Simulation summary

Calculations on CdLa₂ (#63) with HSEsol yield a density of states within about 0.2 eV of the Fermi energy of 0.878 states/eV per atom. Calculations on ordered Zr₀.₅Ti₀.₅Fe (#123) with rMS-RPBEl yield a density of states within about 0.2 eV of the Fermi energy of 0.262 states/eV per atom. Calculations on LaZnIn₂ (#123) with hybrid DFT (HSE06) yield a density of states within about 0.2 eV of the Fermi energy of 0.304 states/eV per atom and an average Fermi velocity of 8.414 10⁵ m/s. Calculations on MgGa (Pm-3m) with r2SCAN+SOC yield a density of states within about 0.2 eV of the Fermi energy of 0.317 states/eV per atom, an average Fermi velocity of 14.95 10⁵ m/s, a Drude plasma energy ħω_p averaged over directions of 10.42 eV and a direction-averaged resistivity scaling figure of merit (ρ_0λ) of 7.203 10⁻¹⁶ Ω m². Calculations on CaScCu₂Ge₂ (#164) with DFT-PBEsol yield a density of states within about 0.2 eV of the Fermi energy of 0.401 states/eV per atom, an isotropic shear modulus μ (Hill approximation) of 51.68 GPa, an aggregate Young's modulus Y (VRH) of 127.3 GPa, an elastic stiffness constant C11 of 195.2 GPa, an elastic stiffness constant C12 of 47.86 GPa and an elastic stiffness constant C13 of 42.16 GPa. With LAK, we obtain for HfPdAgSi₂ (#119) a density of states within about 0.2 eV of the Fermi energy of 0.289 states/eV per atom. With SCAN, we obtain for BaCaPtAl (#160) a density of states within about 0.2 eV of the Fermi energy of 0.947 states/eV per atom and an average Fermi velocity of 3.433 10⁵ m/s. Calculations on ZrWS₂Te₂ (#156) (at 4 GPa) with MS-PBEl yield a density of states within about 0.2 eV of the Fermi energy of 0.394 states/eV per atom.